1. yttrium aluminum garnet (Y₃Al₅O₁₂), Se dopant on an O site (Se_O): r2SCAN with HSE06 band edges (remark: a further charge may be stable) lower end of the stable charge-state range 0.00 e
2. RuSi in Pm-3m, Co migration by the vacancy mechanism, on Si's site, paired with a vacancy of Si: PBEsol on r2SCAN geometries (remark: not checked against measurements; a structure wasn't relaxed in its final electronic state; activation energies built on it missed their lab check) migration barrier in all three dimensions 3.31 eV, energy of the highest solute–vacancy exchange transition state above the lowest-energy solute–vacancy pair 3.31 eV
3. amorphous oxide with a metal composition of In:Ga:Zn = 1:2:1, Ga atom (bonded to 4 O at 1.79 to 1.92 Å), defect-free, quenched sample 5: LAK on r2SCAN geometries (remark: such values missed their lab check; a learned potential made the glass) nuclear quadrupole coupling constant C_Q of ⁷¹Ga -20.3 MHz
4. silicon-rich a-SiN:H ([H] = 13 at.%, cell composition Si₅₂N₅₆H₁₆), one He atom, at one cell's lowest site, centred 2.74 Å from the nearest atom of the undisturbed glass, closest contact He to H 2.75 Å, at rest: r2SCAN+rVV10 (remark: the glass is a bond-switching model) Bader effective charge of helium -0.02 e, max. atomic displ. (host atoms) 0.01 angstrom, strain energy E_strain of the host glass 0.00 eV
5. amorphous oxide with a metal composition of In:Ga:Zn = 4:2:3, O atom (neighbours Ga at 2.04 Å (which has 5 O), Zn at 2.06 Å (4 O), In at 2.11 Å (4 O), In at 2.26 Å (6 O); 2.77 Å from the defect) at an O vacancy (charge +2; the missing O was bonded to 1 In, 1 Ga and 1 Zn; nearest metals In at 2.3 Å, Zn at 2.7 Å, Zn at 2.7 Å, Ga at 3.2 Å and Ga at 3.4 Å), 1 eV broadening, energy scale calibrated to ZnO's measured peak: r2SCAN with a full core hole (remark: such values missed their lab check; a learned potential made the glass; includes a lasting rearrangement of the glass) O K-edge onset energy (σ = 0.25 Mb) 530.64 eV, E_centroid (O K-edge XAS, 528–548 eV) 538.59 eV, O K-edge NEXAFS peak position (1st of 3) 534.5 eV, energy of the 2nd of 3 peaks in the O K-edge XANES 541.2 eV, O K-edge absorption peak energy (3rd of 3 peaks) 544.0 eV
6. SH/H-terminated Ge(100)-(2×1) (one of each per dimer, all SH on the same side of the dimer row), band of the Ge-S stretch of S bonded to Ge and Mo (one mode per cell) at the reacting site after the step S-H* + MoO2Cl2 → S-MoO2Cl* + HCl, 1.3 nm² cell: rev-vdW-DF2 (remark: not checked against measurements; the product may have lower forms) infrared intensity per cell for polarization perpendicular to the surface 2.7 km/mol
7. wurtzite aluminium nitride, S dopant on a N site adjacent to a Si dopant on an Al site (S_N–Si_Al), charge +1, spin 1/2, about Cs symmetry, nucleus: Al with 4 N at 1.89 to 1.93 Å, 3.28 Å from the atom with the most spin: HSE06 (remark: the isotropic part lacks core polarization) ²⁷Al isotropic hyperfine coupling constant 54.4 MHz, ²⁷Al anisotropic hyperfine constant b (A∥ = a + 2b) 2.60 MHz
8. an O vacancy near the interface of HfO2 on Ga-terminated GaAs(001), 2.3 Å into the amorphous HfO2 from interface 2, the lower cation-terminated (001) face of GaAs against HfO2, at a site bonded to 3 Hf: HSE06 (remark: one site in one model; one charge is only metastable; the defect moves or rebonds away from this site; not converged with the cell's size; a lower structure may be missing; this method missed its lab check) trap energy E_T − E_V for the +2/0 transition, with respect to the GaAs valence band 2.39 eV, CTL (+2/0) depth below the GaAs CBM -1.14 eV, thermodynamic transition level ε(+2/0) relative to the valence band maximum of amorphous HfO₂ 4.57 eV, trap depth below the conduction band of amorphous HfO₂, +2/0 transition 0.98 eV
9. the reaction cyclo[C(CH3)(NCH3)N(CH3)SiH2]* → SiH2N(C(CH3)(NCH3))(CH3)* on Ni/Si-terminated NiSi(010) (axes b < a < c): harmonic transition-state theory on r2SCAN+rVV10//rev-vdW-DF2 (remark: the same calculation in rev-vdW-DF2 missed its lab check on barriers; the barrier may be far too high, as the path may not begin at the reactant's lowest pose; the path may not begin at the reactant's pose) log10(k_rev/s⁻¹) at 300 °C 1.4
10. HfO₂ (polar orthorhombic Pca2₁) doped with Sc on 6.25% of the cation sublattice and charge-balanced by vacancies on 1.56% of O sites, (111) film at 0% biaxial strain, one quasi-random Hf30Sc2O63 cell, lowest unconstrained path found for polarization reversal in 32 formula units: r²SCAN (remark: not checked against measurements) switching barrier E_b 42.6 meV per formula unit
11. amorphous In-Zn oxide (In:Zn = 1:5), O atom (bonded to 4 Zn at 1.87 to 2.19 Å), defect-free, quenched sample 6: LAK on r2SCAN geometries (remark: such values missed their lab check; a learned potential made the glass) ¹⁷O C_Q 3.02 MHz
12. the gas-phase dissociative ionization e⁻ + MnCp(CO)(OH2) → MnCp(OH2) + CO⁺ + 2 e⁻: B2GP-PLYP-D3(BJ)//ωB97X-D3(BJ) (remark: not checked against measurements; a ground state's spin is unsure; spin-contaminated) 0 K thermochemical threshold energy 14.83 eV